Formula, Symmetry, System, Method, Remark, Result, experimental value
CGe3PbSi3, Amm2, +0.75% biaxial strain in the (010) plane, v2-sregTM, -, density of states within about 0.2 eV of the Fermi energy 0.258 states/eV per atom, -
AgAlCuPt, Pmmm, -, OFR2, -, density of states within about 0.2 eV of the Fermi energy 0.367 states/eV per atom; mean magnitude of the group velocity on the Fermi surface 7.086 10⁵ m/s, -
CNZr4, Cmmm, -2% biaxial strain in the (010) plane, r²SCAN, without LO-TO splitting, highest Γ-point phonon frequency 603 cm-1, -
Mo2PtW, P4/mmm, -, GGA-PBEsol, -, volume per atom 15.2 Å^3/atom, -
Ga2In2N3Sb, R3m, at 8 GPa, r²SCAN, without LO-TO splitting, highest Γ-point phonon frequency 684 cm-1, -
AsAuBa2, Fm-3m, -, vdW-DF2, -, heat of formation -1.18 eV/atom, -
AlGa3P2Sb2, P3m1, -, MS-PBEl, -, density of states within about 0.2 eV of the Fermi energy 0.032 states/eV per atom, -
AlN4Y3, R3m, -, r²SCAN, without LO-TO splitting, highest Γ-point phonon frequency 754 cm-1, -
O6SSnSr, P312, -, r²SCAN, -, electron effective mass m* 0.44 m_e, -
ScSnTe, P4/nmm, +1% biaxial strain in the (001) plane, r²SCAN, -, softest optical mode frequency at q = 0 (negative if unstable) 42.65 cm-1, -
Hf2N2S, P-3m1, +2.25% uniaxial strain along [0001], GLLB-SC, -, calculated lowest direct band-gap energy E_dir 3.158 eV, -
Cd3S2Se4Zn3, P3m1, -0.8% uniaxial strain along [1-100], Stillinger-Weber (force field), -, E(ε) − E(0) 0.468 meV atom⁻¹; stress along the uniaxial loading direction (positive for tension) -0.760 GPa, -
CrCo2In, Fm-3m, -, GGA-PBEsol, -, softest optical mode frequency at q = 0 (negative if unstable) 199.2 cm-1, -
ordered Cd0.4Zn0.6Te, I-4m2, -, MACE-MPA-0 (machine-learned potential), -, volume per atom 32.5 Å^3/atom, -
ZrAuAl, P63/mmc, -, LDA, doubtful: it includes the strain energy of another functional's geometry, heat of formation -0.67 eV/atom, -
Al2S3, R-3, -, HSE12+SOC, -, calculated lowest direct band-gap energy E_dir 3.693 eV, "Al2S3 (α, P61): band gap 4.1 eV (300 K)"